{"formula": "amorphous In40Ga33Zn27 oxide", "xc": "r2SCAN+rVV10", "remark": "a learned potential made the glass; this method failed its lab check; its conductivities tend to be low", "Allen-Feldman thermal conductivity (100 K) [W/(m K)]": 0.443, "Allen-Feldman thermal conductivity (150 K) [W/(m K)]": 0.574, "Allen-Feldman thermal conductivity (200 K) [W/(m K)]": 0.663, "Allen-Feldman thermal conductivity (250 K) [W/(m K)]": 0.723, "Allen-Feldman thermal conductivity (400 K) [W/(m K)]": 0.815, "Allen-Feldman thermal conductivity (500 K) [W/(m K)]": 0.843}
{"formula": "amorphous 19.8Ta2O5·37.1WO3·22.8BaO·20.4TiO2", "xc": "r2SCAN+rVV10", "remark": "a learned potential made the glass", "Cahill-Pohl minimum thermal conductivity at 300 K [W/(m K)]": 0.59, "Cahill-Pohl minimum thermal conductivity at high temperature [W/(m K)]": 0.61, "longitudinal speed of sound [km/s]": 3.32, "transverse speed of sound [km/s]": 1.80}
{"formula": "Zr58Mo34Ni8 amorphous alloy", "xc": "r2SCAN meta-GGA", "remark": "a learned potential made the glass", "density [g/cm³]": 7.647, "mean coordination": 12.637, "mean bond length [Å]": 3.057, "formation energy [eV/atom]": 0.081}
{"formula": "a-W50Ti10B40", "xc": "r2SCAN meta-GGA", "remark": "a learned potential made the glass", "Kubo-Greenwood resistivity at 300 K [μΩ cm]": 180}